{"compound": "bcc W Σ3 (111)[1-10] symmetric tilt GB with H at the boundary", "system": "solute in interstitial positions, 5.75 per nm² of boundary area", "method": "r2SCAN + Landauer transport", "remark": "this method missed its lab check on pure metals' clean boundaries; may not be converged", "specific resistance added to the clean boundary's [fΩ m²]": 0.050, "specific resistance [fΩ m²]": 1.52, "mean electron reflection probability [%]": 56.3, "Landauer conductance per area [×10¹⁵ S/m²]": 0.3696}